Computed values

compound & system & functional & remark & result \\
\hline
one Cl atom replacing one O atom in amorphous In-Zn oxide (In:Zn atomic ratio 5:1) & O site, pre-defect bonds to In of 2.10/2.11/2.15 Å, E$_{F}$ = E$_{C}$, vs. ½Cl$_{2}$ and ½O$_{2}$ & HSE06 (relaxed in HSE06) & a learned potential made the glass; not checked against measurements; one site in one model; may include the glass's own relaxation; includes a lasting rearrangement of the glass & energy required to form the defect in charge state -1 4.11 eV \\
F interstitial in amorphous In-Ga-Zn-O (In:Ga:Zn = 1:4:1) & fluoride site at q = -1, bond lengths F–Ga 2.02 Å and F–In 2.11 Å, E$_{F}$ at the CBM, referenced to ½F$_{2}$ & HSE06 (relaxed in HSE06) & a learned potential made the glass; not checked against measurements; one site in one model & energy required to form the defect in charge state -1 -3.51 eV \\
CCHCHCCHC on the (111) surface of rhodium & - & r²SCAN+rVV10//rev-vdW-DF2 & the same calculation in rev-vdW-DF2 missed its lab check; the slab's lower magnetic state isn't used & E$_{form}$ using CH$_{4}$ gas and H$_{2}$ gas as references 6.71 eV \\
cyclo[C(CCH$_{3}$)CHCH(O)CHCH](ads) on Ru(10-11) & - & optB88-vdW//rev-vdW-DF2 & the same calculation in rev-vdW-DF2 missed its lab check & formation energy w.r.t. CH$_{4}$(g) + H$_{2}$O(g) + H$_{2}$(g) 5.40 eV \\